crystal & system & functional & remark & shortest distance from the molecule's B to the surface's O [Å] & shortest distance from the molecule's O to the surface's H [Å] & elongation of the molecule's most stretched B-O bond on adsorption [%] & net Bader charge of the adsorbed molecule [e] \\
\hline
a-Al$_2$O$_3$ with a surface OH coverage of 7.2 per nm² & pinacolborane adsorbed, cell footprint 1.11 nm² & r²SCAN+rVV10 & includes a surface proton's move; one patch of a glass that a learned potential made; the slab has a lower form & 1.52 & 1.32 & 10 & 0.05 \\